Simulation summary

1. InGaZnO$_4$ in the amorphous state, In atom (bonded to 6 O; 2.31 Å from the defect) at an O vacancy (charge +2; the missing O was bonded to 1 In and 2 Ga; nearest metals Ga at 1.9 Å, Ga at 2.2 Å, In at 2.3 Å, Zn at 2.8 Å and Zn at 2.9 Å): HSE06 on r²SCAN geometries (remark: such values missed their lab check, which had only other elements; a learned potential made the glass) nuclear quadrupole interaction constant C_Q(¹¹⁵In) -198 MHz